Computed values

Q: What does HISS give for interstitial oxygen near the interface between amorphous Al2O3 and the underlying amorphous SiO2 (0.3 Å into the amorphous SiO2 from interface 2, bonded to 1 Al + 1 O + 1 Si at charge 0, bonded to 3 Al at charge -2) (remark: one site in one model; a metastable level in HSE06; its depth differs with its charge; the same calculation in HSE06 missed its lab check)?
A: The 0/-1 CTL referenced to the VBM of amorphous Al2O3 is 2.92 eV and the -1/-2 CTL referenced to the VBM of amorphous Al2O3 is 2.07 eV.